Simulation summary

Q: What does r2SCAN+rVV10//rev-vdW-DF2 give for Cl atom transfer from adsorbed SiBr$_{3}$Cl to the Si-terminated Mo$_{3}$Si(110) surface, leaving SiBr$_{3}$* (remark: not checked against measurements)?
A: The reaction energy for separately adsorbed reactants and products is -1.25 eV.

Q: What does r2SCAN+rVV10 give for the reaction Cl* + H* → HCl(g) (recombinative desorption) at the two atoms of one dimer (Si-Cl and C-H) on otherwise clean Si(001)-2×1 (2.36 nm² cell) (remark: this method missed its lab check on barriers)?
A: The activation barrier is 2.98 eV, the E$_{b}$,rev referenced to the adsorbed products is 0.09 eV and the overall reaction barrier, maximum energy rise from any state to a subsequent state, including product desorption is 3.15 eV.

Q: What does r2SCAN+rVV10 give for the reaction Si-O + H2 → Si-H + H-O of one molecule with one Si-O bond in amorphous porous organosilicate (SiCOH) with a 2:3 molar ratio of methyl groups to silicon (Si$_{27}$C$_{18}$O$_{45}$H$_{54}$ structural model) (at one 1.64 Å bond picked for a low transition state and for a low product, with the attacked Si bonded to 3 O and 1 C, and the leaving O to 2 Si at an angle of 128° to the bond) (remark: the glass is a bond-switching model)?
A: The ZPE correction to the energy of the reactant complex (relative to the isolated molecule and pristine glass) is 0.09 eV, the change in zero-point energy from the isolated gas molecule and empty glass to the transition state is 0.11 eV and the ΔZPE of reaction (vs. free molecule + bare glass) is 0.23 eV.

Task: estimate the DD-PBE0 on HSE06 geometries result for the point defect Mo$_\text{Hf}$ in baddeleyite-type HfO$_{2}$ (charge 0, spin 1, about C1 symmetry, nucleus: Hf with 7 O at 2.04 to 2.24 Å, 3.41 Å from the atom with the most spin).
Answer: ∫(ρ↑ − ρ↓) dV over the atom's Voronoi cell 0.002 electrons

Q: What does ωB97M(2)//PBE0-D3(BJ) give for the gas-phase reaction InMe2(dmp) + NH3 → InMe(NH2)(dmp) + CH4 (dmp: 3-dimethylaminopropyl) (remark: not checked against measurements; the barrier from the reactants' complex may be much higher)?
A: The enthalpy of activation at 298 K (one step, relative to separated reactants) is 102.4 kJ/mol.

Task: estimate the r2SCAN+rVV10 + transition-state theory with a kT/h prefactor result for a Si dangling bond (backed by three O) near the interface of SiO2 on Si(001) (model 2) (2.6 Å into the amorphous SiO2 from interface 1, total charge 0, reaction: Si-H + HF → Si-F + H2) (remark: one path at one site in one model; not checked against measurements).
Answer: log10 k$_{f}$ (k$_{f}$ in s⁻¹, ZPE-corrected) at 125 °C -4.6, log10 k$_{f}$ (k$_{f}$ in s⁻¹, ZPE-corrected) at 400 °C 2.8, log10(k$_{reverse}$ [s⁻¹]) at 125 °C, incl. ZPE -23.0 and log10(k$_{reverse}$ [s⁻¹]) at 400 °C, incl. ZPE -8.1

Q: What does ωB97X-D3(BJ) give for gaseous Co(CO)(NO)(NCMe) (name: (acetonitrile)(carbonyl)(nitrosyl)cobalt)?
A: The charge on the Co atom from Hirshfeld population analysis (HPA) is 0.09 e, the Hirshfeld fragment charge of CO is -0.07 e, the Hirshfeld charge on the nitrosyl ligand is -0.25 e and the Hirshfeld charge on the acetonitrile ligand is 0.23 e.

Task: estimate the HSE06 (relaxed in HSE06) + transition-state theory with r2SCAN prefactors result for vacant O site in low-density amorphous InGaZnO$_{4}$ (mass density 4.75 g/cm³) (168-atom sample no. 1) (remark: a learned potential made the glass; not checked against measurements).
Answer: activation energy of the defect's diffusivity at charge +2, 100 to 400 °C 1.58 eV and log₁₀(D₀ / cm² s⁻¹) for charge state +2, 100–400 °C -1.3

Task: estimate the HSE06 (relaxed in HSE06) result for an interstitial O2 molecule in amorphous In-Zn oxide (In:Zn = 2:1) (at a site beside a void where it rests at charge 0 as a triplet O2 molecule, with O bonded to no metal, and O bonded to no metal) (remark: a learned potential made the glass; not checked against measurements, and a related check on crystals missed; one site in one model).
Answer: charge-state transition level (0/2-) under the CBM 0.17 eV, charge-state transition level (0/-) under the CBM 0.64 eV and charge-state transition level (-/2-) under the CBM -0.29 eV

Task: estimate the r2SCAN ΔSCF result for a metal with a share of the trapped electrons at interstitial H (charge -1; with two electrons trapped on metals) in amorphous 5:1:3 indium-gallium-zinc oxide (remark: not checked against measurements; a learned potential made the glass; without the cell's charged background, about 0.2 eV higher per unit of positive charge; most sites may ionize in a larger cell; some sites aren't minima in HSE06; most sites include a lasting rearrangement of the glass; most sites are probably less stable than at charge +1).
Answer: In 3d BE shift vs. the defect-free film's In mean (average of 21 In sites) -0.36 eV, In 3d CLS (min. of 21 In sites, site BE minus average In BE in the defect-free film) -0.85 eV, maximum ΔE$_{B}$(In 3d) over 21 In-occupied sites, referenced to the mean for In in the defect-free film 0.08 eV, ΔE$_{B}$(In 3d) relative to the In average in the defect-free film (mean of the 4 sites coordinated to 3 O) -0.35 eV, ΔE$_{B}$(In 3d) relative to the In average in the defect-free film (mean of the 12 sites coordinated to 4 O) -0.38 eV and ΔE$_{B}$(In 3d) relative to the In average in the defect-free film (mean of the 5 sites coordinated to 5 O) -0.30 eV

Task: estimate the transition-state theory on ωB97M-V//r2SCAN+rVV10 result for MoO2Cl2 adsorbed on a full inhibitor layer of trimethoxy(phenyl)silane (bound by SiPh(OMe)3 + H* → SiC8H11O2* + CH4O; 2.1 per nm²) on amorphous SiO$_{2}$ with 4.1×10¹⁴ OH/cm² (1.45 nm² cell, gas at 10 Pa) (remark: not checked against measurements; one patch of a glass that a learned potential made; the slab has a lower form; with estimated vibrations).
Answer: log10 of the equilibrium fractional coverage of the molecular (non-dissociated) precursor state at 400 °C, ignoring its reactions -7.9

Q: What does transition-state theory on rev-vdW-DF2//r2SCAN+rVV10 give for the reaction CoCp(CO)2 → C7H4CoO2* + H* (by C-H scission; CoCp(CO)2 = dicarbonyl(cyclopentadienyl)cobalt) at a full inhibitor layer of acetylacetone (enol) (bound by Hacac → C5H7O2* + ½ H2; 2.5 per nm²) on clean (0001) facet of Ru (1.57 nm² cell, gas at 10 Pa) (remark: not checked against measurements; the inhibitors move aside, over an unknown barrier; with estimated vibrations)?
A: The Arrhenius activation energy referenced to the adsorbed state at 250 °C is 0.95 eV, the log k (base 10, k in s⁻¹) for the surface reaction from the adsorbed state at 250 °C is 2.5, the log10 of the reverse rate constant in s⁻¹ at 250 °C is 9.4 and the lg of the reactive collision probability at the surface at 250 °C is -9.9.

Q: What does harmonic transition-state theory on RPBE//rev-vdW-DF2 give for the reaction cyclo[C(CH$_{2}$CH$_{3}$)(SiH$_{3}$)CHCHCHCH]* → cyclo[C(CH$_{2}$CH$_{3}$)(SiH$_{2}$)CHCHCHCH]* + H* on Si-terminated CoSi$_{2}$(111) (remark: the reactant is unbound in this method, so this means little)?
A: The decadic logarithm of the forward rate coefficient in s⁻¹ at 200 °C is -0.6, the decadic logarithm of the forward rate coefficient in s⁻¹ at 300 °C is 1.1 and the decadic logarithm of the forward rate coefficient in s⁻¹ at 400 °C is 2.4.

Task: estimate the DFT-LDA result for perovskite SrTiO3 with 7 Zr for Ti in 8 formula units (one quasi-random cell, stress-free) (remark: not checked against measurements).
Answer: excess energy over a mechanical mixture of 0.125 perovskite SrTiO$_{3}$ and 0.875 perovskite SrZrO$_{3}$ 44.9 meV per formula unit

Q: What does harmonic transition-state theory on r2SCAN+rVV10//rev-vdW-DF2 give for Mo(CH$_{2}$CHCH)* → Mo* + CH$_{2}$CHCH* on the Mo(110) surface (remark: the same calculation in rev-vdW-DF2 missed its lab check on barriers)?
A: The decadic logarithm of the forward rate coefficient in s⁻¹ at 200 °C is 8.1, the decadic logarithm of the forward rate coefficient in s⁻¹ at 300 °C is 8.9, the decadic logarithm of the forward rate coefficient in s⁻¹ at 400 °C is 9.4 and the log10(k$_{rev}$/s⁻¹) at 300 °C, per site at unit coverages is 6.6.

Q: What does optB88-vdW//rev-vdW-DF2 give for the reaction Ti(NH3)Cp2* → TiCp2* + NH3* on N/Ti-terminated TiN(100) (remark: this method puts whole depositions too far uphill)?
A: The reaction energy for separately adsorbed reactants and products is -0.09 eV.

Q: What does r2SCAN-D4//ωB97X-D3(BJ) give for gaseous OsOCl (name: chlorooxoosmium) (remark: not checked against measurements)?
A: The vertical ionization energy is 9.18 eV, the EA_v is 1.86 eV, the adiabatic electron affinity EA_ad is 2.23 eV and the first VDE of the corresponding monoanion is 2.81 eV.

Task: estimate the PBE0-D3(BJ) result for the gas-phase reaction ScCp2(NiPr2) → ScCp2 + NiPr2.
Answer: r(Sc-N), leaving ligand, reactant geometry 2.035 Å, total Wiberg-Mayer bond index to the leaving ligand 0.80, relaxed force constant of the bond that breaks 205 N/m, Bader charge of the leaving ligand in the reactant -0.65 e and D$_{e}$ (frozen fragment geometries) 339 kJ/mol

Q: What does dielectric-dependent r2SCAN hybrid on r2SCAN geometries give for the full 60° dislocation in ZnS (#216) (Burgers vector 1/2⟨110⟩, line along ⟨110⟩, glide plane (111), lowest core structure found, dipole array with cores 18 Å apart) (remark: not checked against measurements; a split core, whose energy depends on the cell)?
A: The dislocation line energy (core + elastic), average of the S and Zn cores is 0.982 eV/Å.

Q: What does PBE0-D3(BJ)//ωB97X-D3(BJ) give for the gas-phase dissociative ionization e⁻ + InCl(NEtMe) → In(NEtMe)⁺ + Cl + 2 e⁻ (remark: not checked against measurements)?
A: The 0 K thermochemical limit for the reaction is 9.22 eV.

Q: What does r2SCAN meta-GGA give for interstitial H in amorphous In-Ga-Zn-O with an In:Ga:Zn atomic ratio of 3:1:2 (charge 0, with H bonded to Zn at 1.73 Å, and 2.24 Å from the nearest O) (remark: a learned potential made the glass)?
A: The net atomic charge of H from Bader analysis is -0.10 e.

Q: What does B2GP-PLYP-D3(BJ)//ωB97X-D3(BJ) give for the gas-phase dissociation SiF2(OEt) → SiF(OEt) + F (remark: not checked against measurements)?
A: The BDE(0 K) is 4.51 eV.

Q: What does r2SCAN+rVV10 give for a free-standing (110) film of 8 cation layers cut from cubic (fluorite, Fm-3m) CeO2 (with 2 H2O taken up on each face per 42 Å² cell) (remark: not checked against measurements)?
A: The energy relative to the bulk cubic (fluorite, Fm-3m) phase and free H2O at 0 K is 176.2 meV per cation.

Task: estimate the DFT (PBEsol) result for TiRuSi (#62) (r2SCAN structure, axes b < a < c).
Answer: ballistic-limit conductance per cross-sectional area, current crossing the (001) plane 0.151 ×10¹⁵ S/m², ballistic-limit conductance per cross-sectional area, current crossing the (100) plane 0.125 ×10¹⁵ S/m², ballistic-limit conductance per cross-sectional area, current crossing the (010) plane 0.154 ×10¹⁵ S/m², ballistic-limit conductance per cross-sectional area, current crossing the (110) plane 0.145 ×10¹⁵ S/m², ballistic-limit conductance per cross-sectional area, current crossing the (101) plane 0.141 ×10¹⁵ S/m² and ballistic-limit conductance per cross-sectional area, current crossing the (011) plane 0.159 ×10¹⁵ S/m²

Task: estimate the scalar-relativistic ωB97M-V result for an isolated pair of neutral Cd and Tl atoms (lowest electronic state found, head-on collision, by centre-of-mass energy) (remark: not checked against measurements; lacks spin-orbit coupling, which matters here).
Answer: apsis of the collision at 1 eV 2.349 Å, apsis of the collision at 3 eV 2.124 Å, apsis of the collision at 10 eV 1.842 Å, apsis of the collision at 30 eV 1.577 Å and apsis of the collision at 100 eV 1.286 Å

Task: estimate the ωB97M-V/C-PCM//B3LYP-D4 result for aqueous Si–N bond cleavage in SiF$_{3}$-NHSiH$_{3}$ (Si3N4 cluster model) by H2O with the assistance of HF (3 further explicit waters, etchant at 1 mol/L, associative path) (remark: this method missed its lab check).
Answer: G$_{rel}$ of the reactant complex (RC) at 25 °C, with the infinitely separated reactants set to zero 36.1 kJ/mol, ΔG for forming the first intermediate, an adduct, from the separate reactants at 25 °C 32.5 kJ/mol, Gibbs energy ΔG at 25 °C of transition state 2 (4 hydrogen transfers) referenced to infinitely separated reactants 34.2 kJ/mol, relative free energy at 25 °C of the adduct formed as the second intermediate, with the sum of the isolated reactants set to zero -4.5 kJ/mol and product-complex free energy at 25 °C, referenced to the free reactants -37.2 kJ/mol

Q: What does CCSD(T)//ωB97X-D3(BJ) give for the gas-phase dissociative electron attachment e⁻ + 2-C4F6 → CF3CC + CF3⁻ (parent molecule: hexafluoro-2-butyne) (remark: not checked against measurements)?
A: The 0 K thermochemical limit for the reaction is 3.57 eV.

Task: estimate the HSE06 on r2SCAN geometries result for Sb-doped SnO$_{2}$ (P42/mnm, 3.12% of Sn sites substituted, 8.6×10²⁰ cm⁻³) (periodic array of neutral dopants, at the undoped r2SCAN lattice, no spin-orbit coupling) (remark: not checked against measurements).
Answer: penetration of the Fermi level into the conduction band 1.143 eV

Task: estimate the rev-vdW-DF2 result for the CH$_{2}$CHCH$_{2}$O* + O* → CHCHCH$_{2}$O* + OH* step on the (0001) surface of Co (remark: this method missed its lab check).
Answer: activation barrier from reactants adsorbed at infinite separation 1.22 eV

Q: What does r2SCAN+rVV10 give for Mg-substituted ZnO in the zinc blende structure, with a Mg cation site fraction of 75% (stress-free, one quasi-random Mg36Zn12O48 cell)?
A: The ECN(Mg) is 4.0, the average bond length of Mg is 1.967 Å, the ECN(Zn) is 4.0, the average bond length of Zn is 1.978 Å, the ECN(O) is 4.0 and the average bond length of O is 1.969 Å.

Task: estimate the r2SCAN ΔSCF result for the point defect Cd$_\text{Zr}$ in monoclinic ZrO$_{2}$ (charge -2, atom: O with 2 Zr at 1.97 to 2.07 Å and 1 Cd at 2.20 Å, 2.2 Å from the defect) (remark: such values missed their lab check).
Answer: O 1s binding energy shift with respect to the corresponding site in the pristine bulk -0.81 eV, ΔE$_{B}$(O 1s) relative to the perfect-crystal O site average -1.03 eV, initial-state term of ΔE$_{B}$(O 1s) (defective minus perfect crystal, same site) -0.75 eV and final-state relaxation contribution to the O 1s BE shift from the perfect-lattice value at the same site -0.06 eV

Task: estimate the HSE06 + Boltzmann transport with a constant mean free path result for MgHg (Pm-3m) (r2SCAN structure) (remark: not checked against measurements).
Answer: transverse orbital magnetoresistance Δρ/ρ at Bλ = 100 T nm (averaged over three axes) 1.5 %, transverse orbital magnetoresistance Δρ/ρ at Bλ = 1000 T nm (averaged over three axes) 35 %, orbital Δρ$_{∥}$/ρ$_{0}$ averaged over three axes at Bℓ = 100 T·nm 0.83 % and orbital Δρ$_{∥}$/ρ$_{0}$ averaged over three axes at Bℓ = 1000 T·nm 21 %